[LDA on r²SCAN+rVV10 geometries] Mo/o-Hf0.5Zr0.5O2/Mo stack in short circuit ((001)-oriented Pca2_1 film, (110)-oriented metal), 8 cation planes thick, ordered alloy, bcc Mo strained to fit the film, abrupt single-domain model, polarization counted from cubic fluorite, with Hf in place of all the outermost cations at its top interface, polarized toward the top interface (remark: not checked against measurements): out-of-plane electric field in the film (negative if it opposes the polarization) = -0.2 MV/cm
[DD-r²SCAN] baddeleyite (ZrO2), strontium dopant on a zirconium site, net spin 0 μB at charge 0 and 1 μB at charge -1, in a metastable form at charge -1 (remark: one charge is never the lowest (negative U); the carrier changes its orbital on the way; one vibration describes it poorly; the host also self-traps holes; from an extrapolated curve; such barriers missed their lab check, and real ones can be far lower): Marcus capture barrier (hole capture at charge -1) = 0.18 eV
[RPBE on rescaled r²SCAN geometries] Ti3SiC2 (space group P6_3/mmc, hexagonal), O bound to the C vacancy, O next to 6 Ti, including the vacancy's formation, O taken from H2O with release of H2, removed C referred to the pure element (remark: not checked against measurements): solution energy (without zero-point energy) = -0.57 eV, solution energy (with zero-point energy from r2SCAN) = -0.78 eV
[RPBE on r²SCAN geometries] Ni3Si (space group Pm-3m, cubic), solute Ga atoms, rich limits set by the pure elements or spontaneous vacancies, ignoring other compounds (remark: not checked against measurements): equilibrium activation energy of diffusion as an interstitial, from its most stable site (Ni-rich) = 5.02 eV, equilibrium activation energy of diffusion as an interstitial, from its most stable site (Si-rich) = 4.24 eV
[r²SCAN with semicore states] amorphous indium gallium oxide with an atomic In:Ga ratio of 2:1, O atom (bonded to 2 In and 2 Ga at 1.95 to 2.31 Å), defect-free, quenched sample 5 (remark: such values missed their lab check; a learned potential made the glass): quadrupole coupling C_Q of ¹⁷O = 3.11 MHz
[harmonic transition-state theory on r²SCAN+rVV10//rev-vdW-DF2] surface reaction cyclo[C(CH2)CHCHCHCH](ads) → cyclo[C(CH)CHCHCHCH](ads) + H(ads) on Ir(100) (remark: the same calculation in rev-vdW-DF2 missed its lab check on barriers): log10 of the forward rate constant in s⁻¹ (200 °C) = 6.3, log10 of the forward rate constant in s⁻¹ (300 °C) = 7.4, log10 of the forward rate constant in s⁻¹ (400 °C) = 8.3, log10 of the backward rate constant in s⁻¹ (300 °C, per site at unit coverages) = 6.5, log10 of the reaction probability per collision from the gas (300 °C) = 0.0
[LAK on r²SCAN geometries] amorphous gallium zinc oxide with an atomic Ga:Zn ratio of 5:1, O atom (bonded to 2 Ga and 1 Zn; 2.67 Å from the defect) at an O vacancy holding one H (charge +1; as H on metal; the missing O was bonded to 3 Ga; nearest metals Ga at 1.6 Å, Ga at 1.9 Å, Ga at 2.3 Å, Ga at 3.2 Å and Ga at 3.6 Å) (remark: such values missed their lab check; a learned potential made the glass; includes a lasting rearrangement of the glass): quadrupole coupling C_Q of ¹⁷O = 4.98 MHz
[r²SCAN molecular dynamics] chlorinated monoclinic-phase HfO2(-111), 2.3 nm⁻² terminal Cl plus 6.9 nm⁻² bridging Cl, one impact of a neutral 50 eV Ar atom, incident along the normal, aimed at a point 0.1 Å from the highest Hf atom, on a line that passes 0.10 Å from Hf at the top and 1.27 Å from O 1.5 Å below the top, slab at 0 K, depths below the host's highest atom, negative above it (remark: one trajectory, not a mean): kinetic energy of the projectile (at 0.8 fs) = 50.02 eV, kinetic energy of the projectile (at 5 fs) = 49.96 eV, kinetic energy of the projectile (at 9.2 fs) = 49.39 eV, kinetic energy of the projectile (at 13.4 fs) = 47.19 eV, kinetic energy of the projectile (at 17.8 fs) = 42.30 eV, kinetic energy of the projectile (at 22.7 fs) = 23.77 eV
[PBEsol ΔSCF on r²SCAN+rVV10 geometries] CH3-terminated α-cristobalite SiO2(101) (4.9 Si-CH3/nm²), F atom (in CHF2; bonded to C; one of 2 alike) of reacted CF2 (turned into CHF2 (with H from the slab, on C)), coverage 0.61 per nm² (remark: its lab check passed, but had no case like this; other products may be lower): core-level F 1s binding energy (from the vacuum level of the adsorbate-free surface, calibrated to one measured line) = 691.83 eV
[HISS] V_Si near the interface of ZrO2 over SiO2 on Si(001), 1.7 Å into the Si from interface 1, the upper (001) face of Si against SiO2, at a site bonded to 4 Si (remark: one site in one model; includes a wider rearrangement of the stack; the same calculation in HSE06 missed its lab check): transition level above valence band of Si (0/-1) = 0.84 eV
[r2SCAN] amorphous In-Ga-Zn oxide (In:Ga:Zn = 2:1:2), In atom (bonded to 4 O; 3.13 Å from the defect) at two interstitial H from a split H2 (charge 0; as one H on metal and a hydroxyl; the metals nearest to either H are Zn at 1.6 Å, In at 2.7 Å, In at 2.8 Å, Zn at 2.8 Å and In at 3.1 Å) (remark: not checked against measurements; a learned potential made the glass; with the core hole its sign may differ): initial-state In 1s binding-energy shift (relative to its element's mean in the defect-free film) = 0.25 eV, initial-state In 1s binding-energy shift (relative to the same atom without the defect) = -0.16 eV
[binary-encounter-Bethe (BEB) theory on G0W0 levels//ωB97X-D3(BJ)] gaseous BOI, name: iodooxoboron (remark: not checked against measurements): total electron-impact ionization cross section at 12 eV = 0.173 Å², total electron-impact ionization cross section at 15 eV = 1.09 Å², total electron-impact ionization cross section at 20 eV = 2.95 Å², total electron-impact ionization cross section at 30 eV = 5.39 Å², total electron-impact ionization cross section at 50 eV = 7.29 Å², total electron-impact ionization cross section at 70 eV = 7.63 Å²